First-principles data

- SiO2(101) (α-cristobalite, 4.9 single silanols/nm²), band of the Si-O stretch of OH bonded to Si (the higher in wavenumber of 2 such; one mode per cell) at the reacting site after the step O-H* + Hf(MeCp)2Me(OMe) → O-Hf(MeCp)Me(OMe)* + MeCpH, 1.6 nm² cell: r2SCAN+rVV10 (remark: not checked against measurements; the product may have lower forms) IR intensity per cell with the field normal to the surface 66 km/mol
- amorphous InGaZnO4 slab bearing 6.9 OH per square nanometer of surface, band of the O-H stretch of weakly hydrogen-bonded OH bonded to Ga (one mode per cell) at the reacting site before the step O-H* + O-AlMe2* → (O)2AlMe* + CH4 (earlier: AlMe3 monomer binds at O-H and loses Me as CH4), 1.2 nm² cell: DFT (PBEsol) (remark: not checked against measurements; one small patch, and a learned potential made the glass) IR intensity per cell with the field normal to the surface 27 km/mol
- hydroxylated α-Al2O3(0001), with 15.3 bridging OH per nm², band of the C-C stretch of CH bonded to two C and Hf (mixed with the bend of CH bonded to two C and Hf; C-C stretch of CH3 bonded to C; the 4th highest in wavenumber of 4 such; one mode per cell) at the reacting site after the step O-H* + Hf(MeCp)2Me(OMe) → O-Hf(MeCp)2(OMe)* + CH4, 1.4 nm² cell: DFT (PBEsol) (remark: not checked against measurements; the product may have lower forms) IR intensity per cell with the field normal to the surface 0.1 km/mol
- hydroxylated bixbyite Y2O3(111), with 3.1 bridging OH per nm², band of the bend of OH bonded to three Y (the higher in wavenumber of 2 such; one mode per cell) at the reacting site before the step O-H* + SiMe3(NMe2) → O-SiMe3* + HNMe2, 1.9 nm² cell: r2SCAN+rVV10 (remark: not checked against measurements) IR intensity per cell with the field normal to the surface 0.5 km/mol
- bare Rh(111) surface, band of the skeletal bend at N bonded to two C and two Rh (mixed with the symmetric Rh-N stretch of N bonded to two C and two Rh; rock of CH3 bonded to N; the higher in wavenumber of 2 such; one mode per cell) at the reacting site before the step NMe2* + H* → HNMe2 (earlier: HNMe2 dissociates at a bond to H), 1.0 nm² cell: DFT (PBEsol) (remark: not checked against measurements) IR intensity per cell with the field normal to the surface 0.1 km/mol
- bare Ir(111) surface, band of the Mo-O stretch of O bonded to Ir and Mo (one mode per cell) at the reacting site after the step MoOCl4 → MoOCl3* + Cl*, 1.0 nm² cell: r2SCAN+rVV10 (remark: not checked against measurements; the product may have lower forms) IR intensity per cell with the field normal to the surface 0.1 km/mol
- bare Ru(0001) surface, band of the antisymmetric deformation of CH3 bonded to Ru and Si (the lower in wavenumber of 2 such; 2 modes per cell) at the reacting site before the step SiMe3* → SiMe2* + Me* (earlier: SiMe3(NMe2) dissociates at its bond to NMe2), 1.0 nm² cell: rev-vdW-DF2 (remark: not checked against measurements) IR intensity per cell with the field normal to the surface 0.7 km/mol
- clean Si(100)-p(2×2) with buckled dimers, band of the Si-Si stretch of Si bonded to three C and Si (mixed with the motion of the slab's own bonds; one mode per cell) at the reacting site after the step SiMe3(NMe2) → SiMe3* + NMe2*, 1.2 nm² cell: rev-vdW-DF2 (remark: not checked against measurements; the product may have lower forms) IR intensity per cell with the field normal to the surface 0.1 km/mol
- β-Si3N4(0001) covered with NH2 (6.0 nm⁻²) and NH (6.0 nm⁻²), band of the twist of NH2 bonded to Hf and Si (one mode per cell) at the reacting site after the step N-H* + Hf(NEtMe)4 → N-Hf(NEtMe)3* + HNEtMe, 1.5 nm² cell: DFT (PBEsol) (remark: not checked against measurements; the product may have lower forms; rough, from few k-points) in-plane IR intensity per cell (x + y) 110 km/mol
- bare monoclinic HfO2(-111), band of the antisymmetric Hf-O stretch of O bonded to four Hf (one mode per cell) at the reacting site after the step HfCl3* → HfCl2* + Cl* (earlier: HfCl4 dissociates at its bond to Cl), 1.3 nm² cell: rev-vdW-DF2 (remark: not checked against measurements; the product may have lower forms; less sure, as it couples to atoms that were held) IR intensity per cell with the field normal to the surface 18 km/mol
- adsorbate-free AlN(10-10), band of the antisymmetric N-C stretch of CH3 bonded to N (mixed with the rock of CH3 bonded to N; the 3rd highest in wavenumber of 3 such; 2 modes per cell) at the reacting site after the step Hf(NMe2)4 → Hf(NMe2)3* + NMe2*, 0.9 nm² cell: DFT (PBEsol) (remark: not checked against measurements; the product may have lower forms) IR intensity per cell with the field normal to the surface 0.2 km/mol
- otherwise H-covered Si0.25Ge0.75(001)-2×1, band of the antisymmetric stretch of H bonded to B and Si (mixed with the symmetric stretch of H bonded to B and Si; one mode per cell) at the reacting site after the step B2H6(g) → BH3* + BH3(g) (at the two atoms of one dimer (bare Si and bare Si)), 2.5 nm² cell: rev-vdW-DF2 (remark: not checked against measurements; the product may have lower forms) IR intensity per cell with the field normal to the surface 3.6 km/mol
- bare Mo(110) surface, band of the C-H stretch of CH bonded to two C and Mo (one mode per cell) at the reacting site after the step RuCp2 → Ru(C5H5)* + C5H5*, 1.1 nm² cell: DFT (PBEsol) (remark: not checked against measurements; the product may have lower forms) IR intensity per cell with the field normal to the surface 0.1 km/mol
- bare W(110), band of the bend of CH bonded to two C and W (the lower in wavenumber of 2 such; 2 modes per cell) at the reacting site after the step RuCp2 → Ru(C5H5)* + C5H5*, 1.1 nm² cell: DFT (PBEsol) (remark: not checked against measurements; the product may have lower forms) IR intensity per cell with the field normal to the surface 0.1 km/mol
- adsorbate-free InP(110), band of the antisymmetric C-H stretch of CH3 bonded to N (the higher in wavenumber of 2 such; 2 modes per cell) at the reacting site after the step SiMe3(NMe2) → SiMe3* + NMe2*, 1.5 nm² cell: DFT (PBEsol) (remark: not checked against measurements; the product may have lower forms) IR intensity per cell with the field normal to the surface 5.4 km/mol